DFT results

compound	case	functional	remark	length of the shortest adsorbate-to-surface Cl-O bond [Å]	shortest donor-H-to-acceptor distance in O-H···Cl hydrogen bonds from the surface [Å]
atomic Cl adsorbed on amorphous SiO2 with 4.1 OH per nm²	coverage 0.69 per nm²	r²SCAN+rVV10	one small patch, and a learned potential made the glass; the surface is metastable, as it has a lower form	2.41	2.32